Simulation summary

compound  space group  system  measured  method  result
C6H5FN2  P-1  at 4.5 GPa  -  r²SCANh  theoretical Eg^dir 4.201 eV
Ga2STe2  C2/m  -  -  HSE06+D3(BJ)  theoretical Eg^dir 1.646 eV
CdS  R3m  under an applied pressure of 3 GPa  CdS (wurtzite, P63mc) at ambient pressure: band gap 2.45 eV; CdS (wurtzite, zincblende) at ambient pressure: hole mass 0.8 m_e (300 K)  HSE06 hybrid DFT  theoretical Eg^dir 2.266 eV; hole effective mass (harmonic mean over directions) 0.398 m_e
ordered W₀.₇₅Mo₀.₂₅O₃  I4mm  +1.2% axial strain in the [100] direction  -  evGW0@r²SCAN  theoretical Eg^dir 1.159 eV; median photon energy hν for optical transitions 5.330 eV
HfSnPtTe₆  Cm  -  -  HSE06 hybrid DFT  theoretical Eg^dir 0.940 eV
Pb₃In₄O₉  R32  lattice fixed to that of Ba₃In₄O₉  -  r2SCAN meta-GGA  theoretical Eg^dir 2.384 eV
C₇H₆Cl₄N₂O₂  Cc  under an applied pressure of 8 GPa  -  DSH  theoretical Eg^dir 5.013 eV
MgHgSn₂O₆  R3  -  -  HSE06 hybrid DFT  theoretical Eg^dir 2.744 eV; hole effective mass (harmonic mean over directions) 1.980 m_e
KZnAs  P63/mmc  -  -  r²SCANh  theoretical Eg^dir 1.216 eV
ordered Hf₀.₅Zr₀.₅O₂  P-4m2  +2.4% biaxial strain parallel to (001), zero out-of-plane strain  -  HSE06@PBE  theoretical Eg^dir 5.989 eV
C5H4N2O3S2  P-1  -  -  r²SCAN+D4  theoretical Eg^dir 2.674 eV
MgSbTe2I  C2/m  -  -  PBEsol+D3  theoretical Eg^dir 1.314 eV
delafossite YCuO₂  R-3m  (10-10) plane strained biaxially by +1.2%  -  GW (G0W0 from PBE)  theoretical Eg^dir 3.870 eV
MgIn₂S₄  P6₃mc  -  -  rev-vdW-DF2  theoretical Eg^dir 0.524 eV
BaPbAl4S8  P422  -  -  HSE06 hybrid DFT  theoretical Eg^dir 4.170 eV
IrAsTe  Pca2₁  -1.5% axial strain in the [010] direction  -  HSE06 hybrid DFT  theoretical Eg^dir 1.874 eV; median photon energy hν for optical transitions 4.649 eV; strain-induced change in total energy 4.436 meV/atom; uniaxial tensile stress (negative in compression) -4.847 GPa
ZnSnAsP  I212121  +1.2% uniaxial strain along [100]  -  GW (G0W0 from r²SCAN)  theoretical Eg^dir 1.095 eV
wadsleyite (Mg₂SiO₄)  Imma  (001) plane strained biaxially by +1.2%  unstrained Mg2SiO4 (forsterite, Pnma): band gap 8.7 eV (300 K, normal-incidence specular reflectance)  HSE06 hybrid DFT  theoretical Eg^dir 6.511 eV
MgZn₂HgS₄  I-4  -  -  GW (G0W0 from HSE06)  theoretical Eg^dir 3.080 eV
SnPSe  Pnna  -  -  N12-SX  theoretical Eg^dir 2.167 eV
MgAgAs-type TiPtGe  -  +1.5% axial strain in the [110] direction  -  HSE06 hybrid DFT  theoretical Eg^dir 2.502 eV; hole effective mass (harmonic mean over directions) 0.594 m_e; strain-induced change in total energy 2.447 meV/atom; uniaxial tensile stress (negative in compression) 3.037 GPa
AsCl₅  C2/m  under an applied pressure of 2 GPa  -  evGW0@r²SCAN  theoretical Eg^dir 3.361 eV
NaScSe₂  P3m1  -  -  HSEsol  theoretical Eg^dir 3.055 eV; hole effective mass (harmonic mean over directions) 0.404 m_e
ordered Ga₀.₅Al₀.₅As  C2/m  lattice fixed to that of GaAlP₂  -  HSE06 hybrid DFT  theoretical Eg^dir 1.019 eV
ordered Sn₀.₂₅Ge₀.₇₅O₂  C2/m  -2% axial strain in the [100] direction  -  r2SCAN meta-GGA  theoretical Eg^dir 2.127 eV
InAl₃BAs₅  R3m  +2.25% [11-20]/[1-100] shear strain  -  HSE06 hybrid DFT  theoretical Eg^dir 0.159 eV
TlAlW2O8  P-3m1  -  -  DFT-LDA  theoretical Eg^dir 4.694 eV
CaMgTi₄O₁₀  Amm2  -  -  HSE06 hybrid DFT  theoretical Eg^dir 4.699 eV; hole effective mass (harmonic mean over directions) 2.107 m_e